Calculated properties

Within OFR2, chalcopyrite AgInS2 is found to have a theoretical minimum vertical band gap of 0.462 eV. When it is measured, the band gap is 1.88 eV (chalcopyrite, 300 K, direct).

Pb6S5Te (C2/m) was studied in AM05, where its theoretical minimum vertical band gap equals 0.350 eV.

TiSi5C6 (P3m1) was studied in r²SCAN, where its theoretical minimum vertical band gap equals 1.734 eV.

ordered GaTe0.75Se0.25 (P3m1) ([0001], [11-20] shear strain component = +2.25%) was studied in HSE06+D3, where its theoretical minimum vertical band gap equals 1.099 eV, its energy relative to the unstrained structure equals 0.276 meV/atom and its shearing stress (τ) equals 0.125 GPa.